Simulation summary

Calculations on chalcopyrite MgGeP2 with r²SCAN yield a volume of 22.1 Å³/atom.

With r²SCAN, we obtain for Mg2SnSe4 (Pnma) a net magnetic moment of 0.00 μB/atom.

Calculations on MgPd2In3 (Cmcm) with r²SCAN yield a shear modulus of 40 GPa and a Young's modulus of 101 GPa.

With r²SCAN, we obtain for Sc2InN (P6_3/mmc, #194) a formation energy of -1.33 eV/atom.

With r2SCAN+rVV10, we obtain for the Cr2Rh3(105) surface (I4/mmm, #139) a surface energy of 2.46 J/m2.

With HSE, we obtain for La3BiO6 (R-3) an electronic permittivity of 4.22, a lowest optical vibration at Γ of -41 cm⁻¹ and a highest vibration at Γ, with the longitudinal shift of 544 cm⁻¹.

With r2SCAN+U fit to orders, we obtain for Ca2CoTeO6 (P21/c) (transition: Néel) a mean-field Néel temperature by the fit to orders of 19 K, a Curie-Weiss temperature by the fit to orders of -36 K, a magnon bandwidth by the fit to orders of 5 meV and a magnon speed by the fit to orders of 3.0 km/s.

With r2SCAN+rVV10, we obtain for MoIn3Al8Sb12 (P1, #1) a shear modulus of 23 GPa and a Young's modulus of 59 GPa.